Computed values

1. rhombohedral Ga2PI in R3m, #160: GGA-PBE hole mass (harmonic mean over directions) 0.393 m_e
2. rhombohedral ZnCdSi2Se6 in R3, #146: GGA-PBEsol hole mass (harmonic mean over directions) 0.851 m_e
3. Sc2GaAlO6 in R3: r²SCAN (remark: doubtful) hole mass (harmonic mean over directions) 1.986 m_e
4. orthorhombic Ag3PS4 in Pmn21, #31: GGA-PBEsol hole mass (harmonic mean over directions) 0.766 m_e
5. orthorhombic Zr2LaNaO6 in Pmm2, #25, under 3 GPa pressure: GGA-PBE (remark: doubtful) hole mass (harmonic mean over directions) 1.868 m_e
6. hexagonal MoSeTe in P-6m2, #187: LDA (VWN) hole mass (harmonic mean over directions) 0.761 m_e
7. HfZr3O8 in Pmm2, +3% biaxial strain in the (001) plane, other dimensions held: vdW-DF-cx (remark: doubtful) hole mass (harmonic mean over directions) 1.401 m_e
8. rock-salt MgS, (111) in-plane biaxial strain of +2.25%: TASK hole mass (harmonic mean over directions) 0.577 m_e